Within hybrid DFT (HSE06), oxygen on the carbon site adjacent to gallium on the silicon site in 4H-SiC [P63mc] (4H polytype, charge 0, spin 1/2, on the hexagonal site of Si and the quasi-cubic site of C, about C1 symmetry, nucleus: Si with 4 C at 1.84 to 1.89 Å, 3.15 Å from the atom with the most spin) (remark: the isotropic part lacks core polarization) is found to have a Fermi-contact hyperfine coupling a for silicon-29 of -79.2 MHz and an anisotropic ²⁹Si hyperfine constant b (A∥ = a + 2b) of -1.62 MHz. Within hybrid DFT (HSE06), Ga on Si's site next to interstitial Cr in diamond cubic Si [Fd-3m] (charge +1, spin 2, about Cs symmetry, nucleus: Si with 4 Si at 2.33 to 2.41 Å and 1 Cr at 2.54 Å, 2.54 Å from the atom with the most spin) (remark: the isotropic part lacks core polarization) is found to have a Fermi-contact hyperfine coupling a for silicon-29 of 8.62 MHz and an anisotropic ²⁹Si hyperfine constant b (A∥ = a + 2b) of -0.74 MHz.